Calculated properties

Sc₂Mg₂S₂Se₃ [#164], lattice parameters set to Mg₂Ga₂S₂Se₃ values by PET-OMat-S+D3(BJ) (machine-learned potential) (remark: without LO-TO splitting) => highest Γ-point phonon frequency 497 cm^-1
RhAgW₂ [#25] by HSE => theoretical bandgap energy 0.0 eV